Calculations on CoIrNb2Sn2 [Pm] with hybrid DFT (HSE06) yield a computed least direct gap of 1.43 eV, a computed band gap with spin-orbit coupling of 1.30 eV and a computed least direct gap with spin-orbit coupling of 1.34 eV.
Calculations on VSb2F8 [C2/c] with hybrid DFT (HSE06) yield a computed least direct gap of 2.82 eV and a computed band gap with spin-orbit coupling of 2.74 eV.
Calculations on C14H18N2O4S [P-1] with hybrid DFT (HSE06) yield a computed least direct gap of 4.05 eV and a computed band gap with spin-orbit coupling of 3.99 eV.
With hybrid DFT (HSE06), we obtain for C10H14O5 [P-1] a computed least direct gap of 4.57 eV and a computed band gap with spin-orbit coupling of 4.43 eV.